Simulation summary

With PBE+D3(BJ), we obtain for a 2D form of monoclinic SnPtS2Se2 (#12) (layer count 2) an average electron effective mass of 0.52 m_0.

Calculations on monoclinic Y6Sc4InGaN12 (#12) with DFT (PBEsol) yield an average electron effective mass of 0.22 m_0.

Calculations on orthorhombic SnSe (#62) with rev-vdW-DF2 yield an average electron effective mass of 0.15 m_0.

With r2SCAN+D3(BJ), we obtain for a 2D form of orthorhombic ordered WS0.5Se1.5 (#26) (layer count 2) (remark: doubtful) an average electron effective mass of 0.38 m_0.